Calculated properties

Calculations on CdHfSi2O7 in C2 with SevenNet-0 (machine-learned potential) yield a formation enthalpy of -2.76 eV atom⁻¹. With MACE-MPA-0 (machine-learned potential), we obtain for Mg2Cd3O5 in R3m a formation enthalpy of -1.74 eV atom⁻¹. Calculations on Gd3AlC in Pm-3m with SevenNet-0 (machine-learned potential) yield a formation enthalpy of -0.39 eV atom⁻¹. With r²SCAN, we obtain for La2LuScO6 in Pm (remark: doubtful: it includes the strain energy of another functional's geometry) a formation enthalpy of -3.70 eV atom⁻¹. With LDA, we obtain for ordered In0.25Ga0.75Se in P3m1 (remark: doubtful: it includes the strain energy of another functional's geometry) a formation enthalpy of -0.53 eV atom⁻¹. With LDA, we obtain for AlB5N6 in R32 (remark: doubtful: it includes the strain energy of another functional's geometry) a formation enthalpy of -1.36 eV atom⁻¹. With r²SCAN, we obtain for Ca2Cr2O5 in Pbam (remark: not the ground state) a formation enthalpy of -2.68 eV atom⁻¹. Calculations on Rb2CaH2Cl2 in P4/mmm with r²SCAN+D3(BJ) yield a formation enthalpy of -1.49 eV atom⁻¹. Calculations on LuNbO4 (lutetium niobate) in Cmmm with SCAN yield a formation enthalpy of -3.36 eV atom⁻¹. With PET-OMat-S (machine-learned potential), we obtain for HfTaC2 in P4/mmm a formation enthalpy of -0.85 eV atom⁻¹. With PET-OMAD-S (machine-learned potential), we obtain for Ta2Nb2TiC5 in Cm a formation enthalpy of -0.75 eV atom⁻¹. Calculations on Sr2TiNbO6 in P4/mmm with LDA (remark: doubtful: it includes the strain energy of another functional's geometry) yield a formation enthalpy of -3.42 eV atom⁻¹. Calculations on zinc blende mercuric oxide with LDA (remark: doubtful: it includes the strain energy of another functional's geometry) yield a formation enthalpy of -0.38 eV atom⁻¹. In the lab, HgO (red, orthorhombic, Pnma) shows a formation enthalpy of -90.7 kJ/mol (298 K). With PBEsol, we obtain for Al2GeSiO7 in Cm a formation enthalpy of -2.63 eV atom⁻¹. With PBE+D3(BJ), we obtain for Y2OSeTe in R3m a formation enthalpy of -2.24 eV atom⁻¹. Calculations on PtPd2NiSi2 in P3m1 with PBEsol yield a formation enthalpy of -0.59 eV atom⁻¹.